First-principles data

Compound; Space group; Case; Theory; Remark; E_surf [J/m²]
Sn4Cu2Sr3(001) surface; C2/m; 9.1 Å thick film; vdW-DF-cx; doubtful: it includes the strain energy of another functional's geometry; 0.91
PtIr3(11-20) surface; R-3m; 6.8 Å thick film; r²SCAN+rVV10; doubtful: it includes the strain energy of another functional's geometry; 3.23
Zr2O(11-20) surface; P-3m1; 8.2 Å thick film; GGA-PBEsol; -; 1.96
Ga2Al3AsSb4; Cm; (010) surface, 4.3 Å film; HSE; -; 0.49
Cu2HgGeS2Te2; Fmm2; (110) surface, 11.6 Å film; MACE-MPA-0 (machine-learned potential); -; 0.28
AlHg2AgSe4(100) surface; I-42m; 15.0 Å thick film; PBEsol+D3; doubtful: it includes the strain energy of another functional's geometry; 0.57
Al2PtBa2(11-20) surface; R-3m; 6.4 Å thick film; HSE; doubtful: it includes the strain energy of another functional's geometry; 0.64
RbMo3Se3; P63/m; (0001) surface, 4.5 Å film; GGA-PBEsol; -; 0.96